DFT results

Task: estimate the HSE06 result for neutral Ru on the Pt site in RuPt in P4/nmm, No. 129 (36-atom cell, Ru-rich) (remark: doubtful: it includes the strain energy of another functional's geometry).
Answer: defect formation enthalpy ΔH$_f$ 0.5 eV

Task: estimate the LDA result for a neutral vacant Se site in MgAl$_2$Se$_4$ in I$\bar{4}$, No. 82 (56-atom cell, from the pure elements) (remark: doubtful: it includes the strain energy of another functional's geometry).
Answer: defect formation enthalpy ΔH$_f$ 3.4 eV

Task: estimate the rev-vdW-DF2 result for a neutral vacant W site (next to 2 S and 4 Se) in WSSe in Pm, No. 6 (24-atom cell, from the pure elements).
Answer: defect formation enthalpy ΔH$_f$ 4.7 eV

Q: What does HSE06 give for a neutral vacant Ru site in LaYRu$_4$ in F$\bar{4}$3m, No. 216 (24-atom cell, from the pure elements) (remark: doubtful: it includes the strain energy of another functional's geometry)?
A: The defect formation enthalpy ΔH$_f$ is 1.3 eV.

Task: estimate the r2SCAN+SOC result for neutral Nb on the Ta site (site 1 of 3) in Ta$_5$NbMo$_6$ in Immm, No. 71 (24-atom cell, from the pure elements) (remark: doubtful: it includes the strain energy of another functional's geometry).
Answer: defect formation enthalpy ΔH$_f$ 0.1 eV

Task: estimate the MACE-MPA-0 (machine-learned potential) result for a neutral vacant Ba site in Ba$_2$MgAl$_7$ in P$\bar{4}$m2, No. 115 (30-atom cell, from the pure elements).
Answer: defect formation enthalpy ΔH$_f$ 3.1 eV

Task: estimate the LDA result for a neutral Si-on-Ge antisite (site 1 of 3) in Ge3Si6C in Imm2 (50-atom cell, from the pure elements) (remark: doubtful: it includes the strain energy of another functional's geometry).
Answer: defect formation enthalpy ΔH$_f$ -0.1 eV

Q: What does r2SCAN give for a neutral Ti-on-Al antisite in Ti2PtAl3 in P63/mmc (36-atom cell, from the pure elements) (remark: doubtful)?
A: The defect formation enthalpy ΔH$_f$ is 0.8 eV.